Calculated properties

Within GGA-PBEsol, the polar Pca2₁ phase of Hf0.5Zr0.5O2 with 6.25 cat.% Sc and compensating vacancies on 1.56% of O sites (in-plane lattice fixed to the polar phase's (001) plane at +3% biaxial strain, most stable orientation of this phase, one Hf15Zr15Sc2O63 special quasirandom structure) (remark: not checked against measurements) is found to have a calculated VBM–CBM gap (counting any defect levels) of 3.56 eV.
Within HSE06 on r2SCAN+rVV10 geometries, wurtzite Al0.75Sc0.25N alloyed with B at 8.33% of the cation sites (-3% biaxially strained (0001) film, disorder represented by a single Al32Sc12B4N48 SQS, concerted polarization flip through the flat-layered hexagonal structure) is found to have a calculated VBM–CBM gap (at the transition state) of 3.44 eV.
polar orthorhombic (Pca21) ZrO2 with Sc on 6.25% of the cation sites and compensating vacancies on 1.56% of the O sites (clamped to the polar phase's (111) plane at +1% biaxial strain, in its own lowest orientation, one quasi-random Zr30Sc2O63 cell) was studied in DFT-LDA (remark: not checked against measurements), where its calculated VBM–CBM gap (counting any defect levels) equals 3.40 eV.
P42/nmc tetragonal HfO2, Cd on 9.38% of cation sites, compensating O vacancies on 4.69% of O sites (zero pressure, one Hf29Cd3O61 SQS) was studied in HSE06 hybrid DFT (remark: not checked against measurements; the tetragonal cell is distorted, and is tetragonal only on average), where its calculated VBM–CBM gap (counting any defect levels) equals 5.22 eV.
Within HSE06 hybrid DFT, monoclinic (P21/c) ZrO2 with Ce on 6.25% of the cation sites, with the dopants filling adjacent cation planes in turn, normal to the polar phase's c axis (stress-free, Zr30Ce2O64 cell) (remark: not checked against measurements) is found to have a calculated VBM–CBM gap (counting any defect levels) of 4.14 eV.
a perovskite superlattice with SrTiO3 and CaZrO3 layered parallel to the (001) plane (alternating 1 and 1 cation planes, zero stress, space group Pc) was studied in DFT-LDA (remark: not checked against measurements), where its calculated VBM–CBM gap equals 2.70 eV.
Pca2₁ Hf0.5Zr0.5O2 with 6.25% Ce on the cation sites ((001) film, biaxial strain ε = +1%, one Hf15Zr15Ce2O64 quasirandom cell, lowest-lying unconstrained +P to −P path found, 32 f.u.) was studied in HSE06 on r2SCAN+rVV10 geometries, where its calculated VBM–CBM gap (at the transition state) equals 3.79 eV.
Al0.75Sc0.25N in the flat-layer P6_3/mmc-type hexagonal structure (planarity imposed), 25% of cation sites occupied by Ga (zero pressure, one Al24Sc12Ga12N48 SQS) was studied in HSE06 on r2SCAN+rVV10 geometries (remark: this method missed its lab check), where its calculated VBM–CBM gap (counting any defect levels) equals 3.22 eV.
wurtzite Al0.75Sc0.25N alloyed with Gd at 12.5% of the cation sites (zero pressure, one Al30Sc12Gd6N48 SQS) was studied in HSE06 hybrid DFT (remark: this method missed its lab check; 4f levels left out), where its calculated VBM–CBM gap (counting any defect levels) equals 4.26 eV.
Within DD-PBE0 on r2SCAN+rVV10 geometries, a periodic (111) heterostructure of alternating B1-phase SrO and BaO layers (alternating 2 and 1 cation layers, stress-free, space group P-3m1) (remark: not checked against measurements) is found to have a calculated VBM–CBM gap of 4.86 eV.
Within HSE06 on r2SCAN+rVV10 geometries, Pca2₁ ZrO2 with 3.12% Si on the cation sites (zero stress, single Zr31SiO64 SQS, homogeneous polarization switching via Pbcm, O ions crossing the cation planes) is found to have a calculated VBM–CBM gap (at the transition state) of 5.34 eV.
Within HSE06 on r2SCAN+rVV10 geometries, polar Pca2₁ HfO2 with cation-site fractions of 3.12% Sc and 3.12% Nb (zero stress, single Hf30ScNbO64 SQS, homogeneous polarization switching via Pbcm, O ions crossing the cation planes) is found to have a calculated VBM–CBM gap (at the transition state) of 4.80 eV.
monoclinic (P21/c) HfO2 with Nb on 3.12% of the cation sites and N on 1.56% of the anion sites (stress-free, one quasi-random Hf31NbO63N cell) was studied in HSE06 hybrid DFT (remark: not checked against measurements), where its calculated VBM–CBM gap (counting any defect levels) equals 4.77 eV.
layered hexagonal phase of GaN with zirconium on 12.5% of the cation sites and a compensating cation-vacancy concentration of 4.17% of those sites, constrained to stay flat (zero pressure, one Ga40Zr6N48 SQS) was studied in r2SCAN+rVV10 (remark: the same calculation in HSE06 missed its lab check), where its calculated VBM–CBM gap (counting any defect levels) equals 1.94 eV.
Within HSE06 on r2SCAN+rVV10 geometries, the layered hexagonal polymorph of Al0.67Sc0.33N (kept unbuckled) with beryllium on 18.8% of the metal sites and 6.25% of the nitrogen sites vacant for charge balance (zero pressure, one Al23Sc16Be9N45 SQS) (remark: this method missed its lab check) is found to have a calculated VBM–CBM gap (counting any defect levels) of 2.63 eV.
polar orthorhombic (Pca21) HfO2 with V on 12.5% of the cation sites and compensating vacancies on 3.12% of the cation sites (stress-free, one quasi-random Hf27V4O64 cell, lowest unconstrained path found for polarization reversal in 32 formula units) was studied in HSE06 on r2SCAN+rVV10 geometries, where its calculated VBM–CBM gap (at the transition state) equals 3.11 eV.
TiO2 in its rutile form (biaxially strained (101) film, ε = +0.5%, space group P1) was studied in DD-PBE0 on r2SCAN+rVV10 geometries (remark: not checked against measurements; its symmetry isn't settled), where its calculated VBM–CBM gap equals 3.00 eV.
sphalerite-type Al0.83Sc0.17N with Gd occupying 4.17% of the cation sublattice (zero pressure, one Al38Sc8Gd2N48 SQS) was studied in HSE06 on r2SCAN+rVV10 geometries (remark: this method missed its lab check; 4f levels left out), where its calculated VBM–CBM gap (counting any defect levels) equals 3.93 eV.
wurtzite ZnO alloyed with Be at 33.3% of the cation sites (zero pressure, one Zn32Be16O48 SQS) was studied in HSE06 on r2SCAN+rVV10 geometries (remark: this method missed its lab check), where its calculated VBM–CBM gap (counting any defect levels) equals 3.70 eV.
ZrO2:La,Ce (antipolar Pbca, La = 6.25% of cations, Ce = 3.12% of cations, compensating V_O = 1.56% of O sites) (zero pressure, one Zr29La2CeO63 SQS) was studied in HSE06 on r2SCAN+rVV10 geometries (remark: not checked against measurements), where its calculated VBM–CBM gap (counting any defect levels) equals 4.02 eV.
GdScO3 crystallized in a perovskite lattice ((001) epilayer with -1% biaxial strain, sp. gr. P21/m) was studied in HSE06 on r2SCAN+rVV10 geometries (remark: not checked against measurements; 4f levels left out), where its calculated VBM–CBM gap equals 6.29 eV.
Within HSE06 on r2SCAN+rVV10 geometries, vacancy-compensated Sr-doped ZrO2 (monoclinic, P21/c) with 3.12% Sr on cation sites and 1.56% vacancies on O sites (in-plane lattice fixed to the polar phase's (001) plane at -1% biaxial strain, most stable orientation of this phase, one Zr31SrO63 special quasirandom structure) (remark: not checked against measurements) is found to have a calculated VBM–CBM gap (counting any defect levels) of 5.26 eV.
P21/c ZrO2 with 12.5% of the cations replaced by In and 12.5% by Nb (zero pressure, one Zr24In4Nb4O64 SQS) was studied in HSE06 on r2SCAN+rVV10 geometries (remark: not checked against measurements), where its calculated VBM–CBM gap (counting any defect levels) equals 4.40 eV.
Within r2SCAN+rVV10, (Al, Ta):ZrO2, antipolar orthorhombic Pbca, Al/(all cations) = 12.5%, Ta/(all cations) = 12.5% (zero pressure, one Zr24Al4Ta4O64 SQS) (remark: not checked against measurements) is found to have a calculated VBM–CBM gap (counting any defect levels) of 3.82 eV.